Simulation summary

[r²SCAN+rVV10] clean (-111) facet of m-HfO2, etch step Cl2(g) → Cl (on 1 Hf and 1 O) + Cl (on 1 Hf) (Cl2 breaking its Cl-Cl bond), 1.31 nm² cell (remark: the saddle covers only a later part of the step): transition-state Bader charge of the reacting Hf atom = 2.65 e, transition-state Bader charge of the reacting O atom = -0.97 e
[r²SCAN+rVV10] HfF4(100) with one added HfF4 unit, ligand transfer F* + AlCl(CH3)2 → Cl* + AlF(CH3)2, which hands Cl to the added Hf atom (originally bonded to 6 F), 1.52 nm² cell: transition-state Bader charge of the reacting Hf atom = 2.84 e, transition-state Bader charge of the reacting F atom = -0.84 e, transition-state Bader charge of the reacting Al atom = 2.41 e, transition-state Bader charge of the reacting Cl atom = -0.66 e
[r²SCAN+rVV10] clean ruthenium (0001) surface, reaction HfCl4 → HfCl3* + Cl* at a full inhibitor layer of diethyl sulfide (bound by Et2S → C2H5S* + C2H5*; 2.5 per nm²), less one molecule per cell,, 1.57 nm² cell (remark: an unconfirmed saddle): transition-state Bader charge of the reacting Hf atom = 2.12 e, transition-state Bader charge of the reacting Cl atom = -0.57 e
[r²SCAN+rVV10] amorphous Si3N4, surface groups: 4.3 NH2/nm² + 4.3 NH/nm², reaction N-H* + Hf(NMe2)4 → N-Hf(NMe2)3* + HNMe2 (Hf(NMe2)4 = tetrakis(dimethylamido)hafnium) at a full inhibitor layer of butylamine (bound by BuNH2 → C4H11N*; 1.7 per nm²), less one molecule per cell,, 1.16 nm² cell (remark: one patch of a glass that a learned potential made; the slab has a lower form): transition-state Bader charge of the reacting Hf atom = 2.52 e